Calculated properties

GeCl4 adsorbed on amorphous HfO2 with 6.7 OH per nm² (1.19 nm² cell) was studied in transition-state theory on HSE06-D3(BJ)//r2SCAN+rVV10 (remark: not checked against measurements; one patch of a glass that a learned potential made), where its Arrhenius parameter Ea of molecular desorption at 250 °C equals 1.32 eV, its common logarithm of k_des in s⁻¹ for the molecularly adsorbed species leaving intact at 150 °C equals 2.1, its common logarithm of k_des in s⁻¹ for the molecularly adsorbed species leaving intact at 250 °C equals 5.1, its common logarithm of k_des in s⁻¹ for the molecularly adsorbed species leaving intact at 350 °C equals 7.2 and its common logarithm of k_des in s⁻¹ for the molecularly adsorbed species leaving intact at 450 °C equals 8.6.
The reaction Ta(NtBu)(NMe2)3 → C10H26N4Ta* + H* (by C-H scission; Ta(NtBu)(NMe2)3 = (tert-butylimido)tris(dimethylamido)tantalum) at a full inhibitor layer of aniline (bound by aniline → C6H6N* + ½ H2; 2.7 per nm²), less one molecule per cell, on clean W(110) surface (cell footprint 1.48 nm², gas pressure set to 10 Pa) was studied in transition-state theory on rev-vdW-DF2//r2SCAN+rVV10 (remark: not checked against measurements; its electronic state is in doubt; with estimated vibrations), where its Arrhenius activation energy referenced to the adsorbed state at 250 °C equals 0.46 eV and its log10(k/s⁻¹) from the adsorbed state at 250 °C equals 4.7.
Within optB88-vdW//r2SCAN+rVV10, dicarbonyl(cyclopentadienyl)(ethyl)ruthenium adsorbed on a full inhibitor layer of bis(dimethylamino)dimethylsilane (bound by SiMe2(NMe2)2 + H* → SiC4H12N* + C2H7N; 2.1 per nm²) on amorphous SiO2 film surface with an areal OH density of 4.1/nm² (1.45 nm² surface unit cell) (remark: not checked against measurements; one patch of a glass that a learned potential made; the slab has a lower form) is found to have an E_ads of the molecule (negative = bound) of -1.02 eV.
Within r2SCAN+rVV10, Mo(CO)6 adsorbed on a full inhibitor layer of (dimethylamino)dimethyl(octyl)silane (bound by SiMe2(nOct)(NMe2) → SiC12H28N* + ½ H2; 1.1 per nm²) on clean TiN(100) surface (1.78 nm² surface unit cell) is found to have a nearest-neighbour distance from the molecule's O to surface Ti of 2.15 angstrom, a nearest-neighbour distance from the molecule's C to surface Ti of 2.16 angstrom, an elevation of the precursor's Mo above the highest non-hydrogen atom of the undisturbed layer of -1.4 angstrom and a Q_Bader(adsorbate) of -1.36 e.